Computed values

hybrid DFT (HSE06) gives RbLiMgSe2 [I-4m2] a calculated band gap of 3.48 eV.
hybrid DFT (HSE06) predicts that K5AuBr4 [C2/m] has a calculated band gap of 3.97 eV.
DFT-PBEsol gives CdYAuGa [F-43m] a calculated band gap of 0.00 eV.
DFT (LDA) predicts that Ca2Au2Ag2SiGe3 [C2] has a calculated band gap of 0.00 eV.
Experimentally, unstrained MgSiO3 (enstatite, Pbca) has a band gap of 8.8 eV (300 K, normal-incidence specular reflectance). hybrid DFT (HSE06) gives MgSiO3 post-perovskite [Cmcm] (+2% uniaxial strain along [010], other dimensions held) a calculated band gap of 6.75 eV.
DFT (r2SCAN) gives Hf2TiGeC4 [P3m1] (on the lattice of Hf2TiSiC4) a calculated band gap of 1.11 eV.
WC gives Heusler MnRu2Sn (remark: not the ground state) a calculated band gap of 0.00 eV.
DD-r2SCANH predicts that Sb2S2Te [R-3m] (-1.5% biaxial strain in the (0001) plane) has a calculated band gap of 1.17 eV.